Crystal; Symmetry; Functional; Remark; Formation energy per atom [eV/atom]
BaCo₂SbAs; #107; LDA; doubtful: it includes the strain energy of another functional's geometry; -0.52